crystal & space group & system & theory & remark & result & experiment \\
\hline
Ba₂IrPdIn₄ & Amm2 & (1 1 0) surface, t_film = 9.8 Å & TASK & - & N(E) within ~0.2 eV of EF 0.487 states/eV per atom & - \\
Ba₃Pd₄Zn₄ & I4̄3m & (1 0 0) surface, t_film = 7.9 Å & r2SCAN+SOC & - & N(E) within ~0.2 eV of EF 0.475 states/eV per atom & - \\
RhSn₄ & I4₁/acd & (0 0 1) surface, t_film = 17.4 Å & r2SCAN meta-GGA & doubtful & N(E) within ~0.2 eV of EF 0.269 states/eV per atom & - \\
Pt₂Au & P3̄m1 & (0001) surface, t_film = 7.0 Å & DFT (PBEsol) & doubtful & N(E) within ~0.2 eV of EF 1.413 states/eV per atom & - \\
LiCu2Si & Fm-3m & (110) surface, 4.0 Å film & DFT (PBEsol) & doubtful & N(E) within ~0.2 eV of EF 0.277 states/eV per atom & - \\
Sc₃CuAl₂ & P4/mmm & (1 0 1) surface, t_film = 6.1 Å & HISS & - & N(E) within ~0.2 eV of EF 0.578 states/eV per atom & - \\
IrPdGe & P4/nmm & (100) surface, 3.8 Å film & DFT (PBEsol) & - & N(E) within ~0.2 eV of EF 1.044 states/eV per atom & - \\
Y₃IrO & Cmcm & - & r2SCAN meta-GGA & - & N(E) within ~0.2 eV of EF 0.579 states/eV per atom & - \\
FeCN₂ & P6₃/mmc & (112̄0) surface, t_film = 7.6 Å & r2SCAN meta-GGA & not the ground state; doubtful: the run may have ended in a false, metastable or unconverged electronic or spin state & N(E) within ~0.2 eV of EF 0.197 states/eV per atom; spin polarization near the Fermi level -100 % & - \\
LaPdMnGe₂ & I4̄m2 & - & LDA+SOC & - & N(E) within ~0.2 eV of EF 0.663 states/eV per atom; largest local spin magnetic moment μ_spin 3.082 μ_B; largest magnitude of the atomic orbital moment μL 0.010 μ_B & - \\
Rh₃Ni & I4/mmm & (1 0 0) surface, t_film = 5.6 Å & DFT (PBEsol) & - & N(E) within ~0.2 eV of EF 1.742 states/eV per atom; spin polarization near the Fermi level 1.56 %; largest local spin magnetic moment μ_spin 0.448 μ_B & - \\
Pt₃Zn₂ & - & slab cut parallel to the (0001) plane, ~11 Å slab cut parallel to {111} of the cubic parent structure, with Ir occupying the outermost Pt sites & WC & - & N(E) within ~0.2 eV of EF 0.811 states/eV per atom & - \\
MgAg₂Cu & - & slab cut parallel to the (110) plane, approximately 11 Å thick & BEEF-vdW & - & N(E) within ~0.2 eV of EF 0.324 states/eV per atom & - \\
Au₄In₂Sb & R3̄m & (0001) surface, t_film = 13.2 Å & r2SCAN meta-GGA & - & N(E) within ~0.2 eV of EF 0.349 states/eV per atom & - \\
UCu₂As₂ & P3̄m1 & (112̄0) surface, t_film = 4.0 Å & DFT (PBEsol) & - & N(E) within ~0.2 eV of EF 1.433 states/eV per atom; spin polarization near the Fermi level 91.39 %; largest local spin magnetic moment μ_spin 1.968 μ_B & - \\
MgPd₃Au₃ & P6₃/m & (101̄1) surface, t_film = 7.6 Å & r2SCAN meta-GGA & - & N(E) within ~0.2 eV of EF 0.313 states/eV per atom & - \\
ZrPtPd₂ & Cmcm & (0 0 1) surface, t_film = 4.6 Å & SOGGA & - & N(E) within ~0.2 eV of EF 0.682 states/eV per atom & - \\
CuIn₅ & I4/mcm & (1 0 0) surface, t_film = 7.0 Å & HSE06 hybrid DFT & - & N(E) within ~0.2 eV of EF 0.458 states/eV per atom & - \\
ScZr₈ & I4/mmm & - & MVS & - & N(E) within ~0.2 eV of EF 1.378 states/eV per atom & - \\
Cs₂AgF₄ & I4/mmm & - & r2SCAN+SOC & - & N(E) within ~0.2 eV of EF 0.449 states/eV per atom & - \\
Eu & P6₃/mmc & - & r2SCAN meta-GGA & - & N(E) within ~0.2 eV of EF 1.794 states/eV per atom; mean Fermi velocity ⟨vF⟩ 2.681 10⁵ m/s; spin polarization near the Fermi level 37.97 %; largest local spin magnetic moment μ_spin 6.796 μ_B & Eu (Im-3m): ordered moment = 5.9 μB (for Eu, average atomic moment, neutron diffraction) \\
Ta₂VC₂ & R3̄m & (112̄0) surface, t_film = 6.1 Å & r2SCAN meta-GGA & - & N(E) within ~0.2 eV of EF 0.696 states/eV per atom & - \\
Ca2PdAu & - & (110) film, about 10 Å thick, with Mg for the outermost Ca & r2SCAN meta-GGA & doubtful & N(E) within ~0.2 eV of EF 0.388 states/eV per atom & - \\
TiRh₈ & - & slab cut parallel to the (110) plane, ~11 Å slab cut parallel to {100} of the cubic parent structure, with Pt occupying the outermost Rh sites & BLYP & - & N(E) within ~0.2 eV of EF 1.082 states/eV per atom & - \\